Computed values

crystal	space group	case	method	remark	result
dititanium nitride (Ti₂N)	P4₂/mnm, tetragonal	interstitial S diffusion, at rest S takes a site of N and pushes that atom out, at the highest saddle for diffusion in three dimensions, S next to 6 Ti and 1 N, host N displaced off the lattice sites	r²SCAN	-	vibrational energy ħω of S in the fixed host (lowest of three modes) 38 meV; vibrational energy ħω of S in the fixed host (middle of three modes) 43 meV; vibrational energy ħω of S in the fixed host (highest of three modes) 66 meV
cubic Y2O3	Ia-3	Al on Y's site next to Ca on Y's site, charge -1, C1 symmetry	HSE06 at r2SCAN's lattice	-	mean distance from Al to 4 O neighbours (for the defect's Al) 1.861 Å
monoclinic hafnium(IV) oxide	P2₁/c, monoclinic	interstitial Ir (Irᵢ), charge +2, spin 1/2, about Ci symmetry, nucleus: Hf with 7 O at 2.04 to 2.23 Å, 7.03 Å from the atom with the most spin, mean of 2 alike	r2SCAN on HSE06 geometries	hardly checked against measurements for such a metal; the isotropic part lacks core polarization	isotropic ¹⁷⁷Hf hyperfine coupling a 2.78 MHz; axial ¹⁷⁷Hf hyperfine coupling b (A∥ = a + 2b) 0.16 MHz
zircon-type ZrSiO₄	-	complex of F replacing O and La replacing Zr (FO–LaZr), charge +1, spin 1/2, about C1 symmetry, nucleus: Si with 4 O at 1.60 to 1.65 Å, 1.65 Å from the atom with the most spin	HSE	the defect's images may have set the spin's place; the isotropic part lacks core polarization	principal ²⁹Si hyperfine value (smallest in size) 22.5 MHz; principal ²⁹Si hyperfine value (middle in size) 25.0 MHz; principal ²⁹Si hyperfine value (largest in size) 25.7 MHz
gas-phase dissociative electron attachment e⁻ + NbF5(OMe2) → NbF4(OMe2)⁻ (as loosely held pieces) + F	-	-	r2SCAN-D4//ωB97X-D3(BJ)	not checked against measurements	thermochemical threshold energy at 0 K 4.92 eV
monoclinic-phase HfO₂(001) capacitor with Ti₃AlC(001) electrodes	-	Hf atom (bonded to 5 O at 2.07 to 2.72 Å and 1 C at 2.20 Å; bonded to the added C; 2.7 Å into the monoclinic HfO2(001) from the electrode's outer plane) at C on O's site (1.5 Å outside the electrode's outer plane) in a stack	PBEsol ΔSCF on r2SCAN geometries	atoms' shifts narrowly missed their lab check; one small model of the interface; atoms move off their sites; the stack's own moments are left out; without the defect, a final state screened by an electron from the metal, up to 1 eV under the poorly screened one; a final state screened by an electron from the metal, up to 1 eV under the poorly screened one; the frozen core made Hf's shifts 21% too large in test molecules	core-level Hf 4f binding-energy shift (relative to the same atom without the defect) -0.63 eV; initial-state part of the Hf 4f shift (relative to the same atom without the defect) -0.46 eV; final-state (screening) part of the Hf 4f shift (relative to the same atom without the defect) -0.17 eV
O vacancy with added NH near the interface of Al2O3 on GaN(0001)	-	0.8 Å into the amorphous Al2O3 from interface 1, the Ga face, (0001), of GaN against Al2O3	HSE	one site in one model; a lower structure may be missing; not checked against measurements	binding energy (positive if bound) relative to a free NH radical (Fermi level at the VBM of GaN) 2.01 eV; binding energy (positive if bound) relative to a free NH radical (Fermi level at mid-gap of GaN) 5.22 eV
freestanding graphene	-	one impact of a neutral 25 eV Kr atom, incident along the normal, on a line that passes 1.10 Å from C at the top and 1.11 Å from C at the top, slab at 0 K, at the moment of the greatest force on the projectile	r2SCAN+rVV10 on r2SCAN geometries	not checked against measurements; one trajectory, not a mean	potential energy (relative to the slab at rest and the projectile far away) 11.28 eV